Calculated properties

compound & symmetry & system & method & Sharvin conductance per unit area through the (001) plane [×10¹⁵ S/m²] & Sharvin conductance per unit area through the (100) plane [×10¹⁵ S/m²] & Sharvin conductance per unit area through the (110) plane [×10¹⁵ S/m²] & Sharvin conductance per unit area through the (101) plane [×10¹⁵ S/m²] & Sharvin conductance per unit area through the (111) plane [×10¹⁵ S/m²] \\
\hline
Pt$_{2}$Si (diplatinum silicide) & I4/mmm, #139 & r2SCAN lattice parameters and atomic positions & r²SCAN & 0.985 & 0.499 & 0.543 & 0.697 & 0.628 \\